Simulation summary

Formula; Theory; Remark; Result
one Zn atom on defect-free freestanding single-layer 1H-WS₂; r2SCAN+rVV10; not checked against measurements; trans-sheet penetration energy barrier measured from the as-landed position 6.22 eV
single Zr atom on freestanding pristine monolayer 1T-PtS₂; r2SCAN+rVV10; "not checked against measurements; a trap on the path costs more to leave"; trans-sheet penetration energy barrier measured from the as-landed position 0.73 eV
one Ta atom on a free-standing GaS monolayer missing one S atom from its upper face; r2SCAN+rVV10; "not checked against measurements; the top is a crossing of two electronic states; a trap on the path costs more to leave; from below, a trap on the path costs more to leave; assumes that the spin changes freely"; permeation barrier through the sheet from the upper side, relative to the adsorption site where the atom lands 2.51 eV
one Fe atom on a free-standing trigonal-prismatic (1H) WSe₂ monolayer with two adjacent Se top-bottom pairs missing; HSE06+rVV10 on r2SCAN+rVV10 geometries; "not checked against measurements; assumes that the spin changes freely; leaving the opening costs more"; trans-sheet penetration energy barrier measured from the as-landed position 1.62 eV
Ni single atom on suspended monolayer h-BN containing a four-atom vacancy cluster (B + 3 nearest neighbours); r2SCAN+rVV10; "not checked against measurements; the atom falls into the opening, which then holds it; leaving the opening costs more"; trans-sheet penetration energy barrier measured from the as-landed position 0.00 eV
Mn adatom on a free-standing 1H-MoTe₂ monolayer with a V_Te2 column vacancy (top and bottom Te of the same column missing); rev-vdW-DF2 on r2SCAN+rVV10 geometries; "not checked against measurements; a trap on the path costs more to leave; assumes that the spin changes freely; leaving the opening costs more"; trans-sheet penetration energy barrier measured from the as-landed position 0.46 eV
one Zr atom on free-standing graphene bearing a double vacancy with 4 rim substitutions alternating between N and O; rev-vdW-DF2 on r2SCAN+rVV10 geometries; "not checked against measurements; a trap on the path costs more to leave; assumes that the spin changes freely; leaving the opening costs more"; trans-sheet penetration energy barrier measured from the as-landed position 2.64 eV
Mo adatom on a free-standing 1H-MoSe₂ monolayer with a V_Se2 column vacancy (top and bottom Se of the same column missing); HSE06+rVV10 on r2SCAN+rVV10 geometries; "not checked against measurements; leaving the opening costs more"; trans-sheet penetration energy barrier measured from the as-landed position 1.62 eV
one K atom on a free-standing octahedral (1T) HfSe₂ monolayer missing one Se atom from the upper face and a nearest Se atom from the lower face; RPBE on r2SCAN+rVV10 geometries; "not checked against measurements; the empty opening is metastable"; trans-sheet penetration energy barrier measured from the as-landed position 2.38 eV
one Y atom on defect-free freestanding single-layer 1H-MoTe₂; HSE06+rVV10 on r2SCAN+rVV10 geometries; "not checked against measurements; a trap on the path costs more to leave; assumes that the spin changes freely"; trans-sheet penetration energy barrier measured from the as-landed position 0.24 eV
one Ru atom on free-standing graphene with a single C vacancy under 6% biaxial tensile strain; RPBE on r2SCAN+rVV10 geometries; "not checked against measurements; assumes that the spin changes freely; leaving the opening costs more"; trans-sheet penetration energy barrier measured from the as-landed position 1.74 eV
one Ga atom on free-standing graphene with a divacancy rebuilt as three pentagons and three heptagons; RPBE on r2SCAN+rVV10 geometries; not checked against measurements; trans-sheet penetration energy barrier measured from the as-landed position 5.72 eV
one Li atom on defect-free freestanding single-layer 1H-WS₂; RPBE on r2SCAN+rVV10 geometries; not checked against measurements; trans-sheet penetration energy barrier measured from the as-landed position 4.69 eV
one Ir atom on free-standing monolayer 1H-WSe2 with one W vacancy; rev-vdW-DF2 on r2SCAN+rVV10 geometries; "not checked against measurements; a trap on the path costs more to leave; from below, a trap on the path costs more to leave; leaving the opening costs more"; "permeation barrier through the sheet from the upper side, relative to the adsorption site where the atom lands 0.11 eV; ΔE‡ for upward passage through the sheet, relative to the landing site on the lower face 0.11 eV"
single Y atom on freestanding pristine monolayer 1T-PtSe₂; RPBE on r2SCAN+rVV10 geometries; "not checked against measurements; may not be converged; a trap on the path costs more to leave"; trans-sheet penetration energy barrier measured from the as-landed position 0.37 eV
single Ag atom on unsupported pristine trigonal-prismatic (1H) monolayer WSe₂ at 6% equibiaxial tensile strain; RPBE on r2SCAN+rVV10 geometries; not checked against measurements; trans-sheet penetration energy barrier measured from the as-landed position 1.93 eV